Simulation summary

With GGA-PBEsol, we obtain for InGa4As2Sb3 (space group I-4m2) (biaxial ε∥ = +2.4%, (001) plane) a volume of 28 Å³ per atom.